DFT results

Sc2Fe2CoRu (C2/m) by DFT (r2SCAN) => E_f -0.3 eV/atom